compound	case	functional	remark	result
a-HfO2 (6.7 OH/nm²)	tetrakis(tert-butoxo)hafnium adsorbed on a full inhibitor layer of butylphosphonic acid (bound by BuPO3H2 + OH* → PC4H10O3* + H2O; 3.3 per nm²), 1.19 nm² periodic slab model	transition-state theory on HSE06-D3(BJ)//r2SCAN+rVV10	not checked against measurements; crowded by its periodic images; one patch of a glass that a learned potential made; with estimated vibrations	Arrhenius Ea for molecular desorption at 250 °C 0.90 eV; base-10 logarithm of the rate constant for desorption of the intact molecule in s⁻¹ at 150 °C 10.1; base-10 logarithm of the rate constant for desorption of the intact molecule in s⁻¹ at 250 °C 12.2
amorphous Si3N4 film surface with NH2 and NH site densities of 4.3 and 4.3 nm⁻², respectively	(1,3-cyclohexadiene)(p-cymene)ruthenium adsorbed on a full inhibitor layer of acetylacetone (enol) (bound by Hacac + NH2* → C5H7O2* + NH3; 3.4 per nm²), 1.16 nm² periodic slab model	transition-state theory on HSE06-D3(BJ)//r2SCAN+rVV10	not checked against measurements; one patch of a glass that a learned potential made; the slab has a lower form; with estimated vibrations	Arrhenius Ea for molecular desorption at 250 °C 0.73 eV; base-10 logarithm of the rate constant for desorption of the intact molecule in s⁻¹ at 150 °C 10.3; base-10 logarithm of the rate constant for desorption of the intact molecule in s⁻¹ at 250 °C 11.9; base-10 logarithm of the rate constant for desorption of the intact molecule in s⁻¹ at 350 °C 13.0
a-SiO2 (4.1 OH/nm²)	pyrrole adsorbed, 1.45 nm² periodic slab model	transition-state theory on HSE06-D3(BJ)//r2SCAN+rVV10	not checked against measurements; one patch of a glass that a learned potential made; the reference surface relaxed to a lower form; the slab has a lower form	Arrhenius Ea for molecular desorption at 250 °C 0.85 eV; base-10 logarithm of the rate constant for desorption of the intact molecule in s⁻¹ at 150 °C 6.1; base-10 logarithm of the rate constant for desorption of the intact molecule in s⁻¹ at 250 °C 8.0; base-10 logarithm of the rate constant for desorption of the intact molecule in s⁻¹ at 350 °C 9.3; base-10 logarithm of the rate constant for desorption of the intact molecule in s⁻¹ at 450 °C 10.2
amorphous Al2O3 with 7.2 OH per nm²	tricarbonyl(cycloheptatriene)molybdenum adsorbed on a full inhibitor layer of bis(dimethylamino)dimethylsilane (bound by SiMe2(NMe2)2 + H* → SiC4H12N* + C2H7N; 1.8 per nm²), less one molecule per cell,, 1.11 nm² cell	transition-state theory on rev-vdW-DF2//r2SCAN+rVV10	not checked against measurements; one patch of a glass that a learned potential made; the slab has a lower form; with estimated vibrations	Arrhenius Ea for molecular desorption at 250 °C 0.82 eV; base-10 logarithm of the rate constant for desorption of the intact molecule in s⁻¹ at 150 °C 9.4; base-10 logarithm of the rate constant for desorption of the intact molecule in s⁻¹ at 250 °C 11.3; base-10 logarithm of the rate constant for desorption of the intact molecule in s⁻¹ at 350 °C 12.6
bare W(110)	MoF6 adsorbed on a full inhibitor layer of 3-hexyne (bound by hexyne → C6H9* + ½ H2; 3.4 per nm²), less one molecule per cell,, 1.48 nm² cell	transition-state theory on r2SCAN+rVV10	not checked against measurements; with estimated vibrations	Arrhenius Ea for molecular desorption at 400 °C 3.35 eV; log10 of the pre-exponential for desorption of the adsorbed molecule without reaction, in s⁻¹, at 400 °C 16.6; base-10 logarithm of the rate constant for desorption of the intact molecule in s⁻¹ at 250 °C -15.7; base-10 logarithm of the rate constant for desorption of the intact molecule in s⁻¹ at 400 °C -8.5; base-10 logarithm of the rate constant for desorption of the intact molecule in s⁻¹ at 550 °C -3.9
bare Ru(0001)	tetrakis(dimethylamido)titanium adsorbed, 1.01 nm² cell	transition-state theory on optB88-vdW//r2SCAN+rVV10	not checked against measurements; crowded by its periodic images	Arrhenius Ea for molecular desorption at 250 °C 2.97 eV; base-10 logarithm of the rate constant for desorption of the intact molecule in s⁻¹ at 150 °C -11.5; base-10 logarithm of the rate constant for desorption of the intact molecule in s⁻¹ at 250 °C -4.8; base-10 logarithm of the rate constant for desorption of the intact molecule in s⁻¹ at 350 °C -0.2; base-10 logarithm of the rate constant for desorption of the intact molecule in s⁻¹ at 450 °C 3.1